| Formula | Symmetry | Case | Functional | Remark | Result |
|---|---|---|---|---|---|
| TlLiGe | P63mc, hexagonal | - | PW91 | - | D(E) averaged from about 0.2 eV below to about 0.2 eV above EF 0.200 states/eV per atom |
| Mo6PtAl | Pm-3 | +3% uniaxial strain along [110] | PBE | - | D(E) averaged from about 0.2 eV below to about 0.2 eV above EF 0.559 states/eV per atom |
| Co6MoZr | Pmm2, orthorhombic | - | LAK | - | D(E) averaged from about 0.2 eV below to about 0.2 eV above EF 0.933 states/eV per atom; spin polarisation of the electronic states near the Fermi level -37.27 %; highest spin moment of any atom 1.601 μB |
| SnMn2V | Fm-3m, cubic | - | WC | - | D(E) averaged from about 0.2 eV below to about 0.2 eV above EF 0.625 states/eV per atom; mean Fermi speed 2.303 10⁵ m/s; spin polarisation of the electronic states near the Fermi level -81.86 %; highest spin moment of any atom 0.736 μB |
| VYO2Se2 | P-4m2, tetragonal | - | LDA (VWN) | - | D(E) averaged from about 0.2 eV below to about 0.2 eV above EF 0.933 states/eV per atom |
| VHI | P63/mmc | - | BLYP | - | D(E) averaged from about 0.2 eV below to about 0.2 eV above EF 1.237 states/eV per atom; spin polarisation of the electronic states near the Fermi level 100 %; highest spin moment of any atom 2.573 μB |
| HfTa3C2N2 | P3m1 | -0.8% uniaxial strain along [0001] | RPBE | - | D(E) averaged from about 0.2 eV below to about 0.2 eV above EF 0.407 states/eV per atom |
| Nb2Ta2Si3Ge | Pm, monoclinic | - | LDA | - | D(E) averaged from about 0.2 eV below to about 0.2 eV above EF 0.409 states/eV per atom |
| Sn2Zr3Ca3C2 | P-4m2, tetragonal | - | PBE | - | D(E) averaged from about 0.2 eV below to about 0.2 eV above EF 0.527 states/eV per atom |
| Ag2I3 | R-3c, rhombohedral | - | PBE | - | D(E) averaged from about 0.2 eV below to about 0.2 eV above EF 1.139 states/eV per atom |
| PtCoGeSi | Pm | +3% biaxial strain in the (100) plane, other dimensions held | PBEsol | - | D(E) averaged from about 0.2 eV below to about 0.2 eV above EF 0.221 states/eV per atom; strain energy per atom 26.98 meV per atom; mean in-plane stress σ∥ (positive = tensile) 9.933 GPa |
| Ge3Sn | P-4m2, tetragonal | - | r2SCAN+SOC | doubtful | D(E) averaged from about 0.2 eV below to about 0.2 eV above EF 0.030 states/eV per atom |
| antifluorite PbMg2 | - | biaxially strained by +0.75% in the (001) plane | PBEsol | doubtful: the k-mesh, or the interpolation on it, may be too coarse | D(E) averaged from about 0.2 eV below to about 0.2 eV above EF 0.111 states/eV per atom |
| WPBr | P-6m2, hexagonal | at the lattice parameters of WPI | LDA | - | D(E) averaged from about 0.2 eV below to about 0.2 eV above EF 0.967 states/eV per atom |
| PtGe4STe4 | Cm, monoclinic | - | r2SCAN | doubtful | D(E) averaged from about 0.2 eV below to about 0.2 eV above EF 0.087 states/eV per atom |
| W2TaN3 | P-6m2, hexagonal | - | LAK | - | D(E) averaged from about 0.2 eV below to about 0.2 eV above EF 0.397 states/eV per atom |
| AlCu | Pm-3m | - | r2SCAN | - | D(E) averaged from about 0.2 eV below to about 0.2 eV above EF 0.290 states/eV per atom; mean Fermi speed 9.107 10⁵ m/s; E − E(P-1) 64.00 meV per atom |
| VNb2CN2 | I4mm, tetragonal | - | PBEsol | - | D(E) averaged from about 0.2 eV below to about 0.2 eV above EF 0.709 states/eV per atom; highest spin moment of any atom 0.000 μB |
| BiCuTe2 | P3m1, trigonal | - | MS2 | - | D(E) averaged from about 0.2 eV below to about 0.2 eV above EF 0.327 states/eV per atom |
| Co2PdPbO4 | P2/m, monoclinic | - | PBEsol | doubtful | D(E) averaged from about 0.2 eV below to about 0.2 eV above EF 0.308 states/eV per atom |
| W2Ta3C5 | Immm, orthorhombic | biaxially strained by -0.5% in the (001) plane | PBE | - | D(E) averaged from about 0.2 eV below to about 0.2 eV above EF 0.385 states/eV per atom; strain energy per atom 1.127 meV per atom; mean in-plane stress σ∥ (positive = tensile) -3.399 GPa |
| Pb2FeI6 | Fm-3m | - | PBE | doubtful | D(E) averaged from about 0.2 eV below to about 0.2 eV above EF 0.305 states/eV per atom |
| Ni2FeMn | C2/m, monoclinic | under uniaxial strain of +2% in the [100] direction | rSCAN | not the ground state | D(E) averaged from about 0.2 eV below to about 0.2 eV above EF 0.926 states/eV per atom; mean Fermi speed 2.969 10⁵ m/s; spin polarisation of the electronic states near the Fermi level -67.36 %; highest spin moment of any atom 3.450 μB |
| Ga6AgIr | P-6m2, hexagonal | - | PBEsol | - | D(E) averaged from about 0.2 eV below to about 0.2 eV above EF 0.396 states/eV per atom |